Task: estimate the HSE06 hybrid DFT result for hydrogen interstitial close to the amorphous HfO2/amorphous InGaZnO4 interface (1.9 Å into the amorphous InGaZnO4 from interface 1, bonded to 1 O at charge +1, bonded to 1 O at charge -1) (remark: one site in one model; one charge is only metastable; the glass itself may hold the carrier; the H stays a proton, with its electrons on the stack's own atoms; its depth differs with its charge; this method missed its lab check; includes rebonding).
Answer: configuration-coordinate difference ΔQ between the +1 and -1 charge states 18.7 amu^½ Å

Q: What does HSE06 (partly with r2SCAN force constants) + T-matrix and Boltzmann transport give for a C_B center in cubic boron monoarsenide (charge +1, no free-carrier scattering) (remark: the same calculation in r2SCAN missed its lab check on dopants that give free carriers)?
A: The lattice thermal conductivity at 300 K for a defect concentration of 1 × 10¹⁷ cm⁻³ is 1620 W m⁻¹ K⁻¹, the lattice thermal conductivity κL (300 K, 1e18 defects/cm³) is 1600 W m⁻¹ K⁻¹, the 300 K lattice thermal conductivity at a defect density of 1E19 cm-3 is 1430 W m⁻¹ K⁻¹, the lattice thermal conductivity at 300 K for a defect concentration of 1 × 10²⁰ cm⁻³ is 760 W m⁻¹ K⁻¹ and the lattice thermal conductivity at 300 K for a defect concentration of 1 × 10²¹ cm⁻³ is 239 W m⁻¹ K⁻¹.

Q: What does r2SCAN+rVV10 give for pyridine adsorbed on a free sheet of graphene (coverage 0.77 per nm², intact)?
A: The net atoms-in-molecules (Bader) charge on the adsorbate is 0.01 e and the ΔΦ is 0.00 eV.

Task: estimate the rev-vdW-DF2//r2SCAN+rVV10 result for atomic O adsorbed on hydroxylated tetragonal SrTiO3(001), SrO-ended, with 3.3 OH that bridge two Sr and 3.3 lattice OH per nm² (coverage 0.83 per nm²) (remark: not checked against measurements; the real surface's reconstruction is left out; the surface is metastable, as it has a lower form; a bond of the surface opens).
Answer: adsorption energy E_ads (negative = exothermic) -2.95 eV and ΔE_ads relative to ½ O2(g) 0.13 eV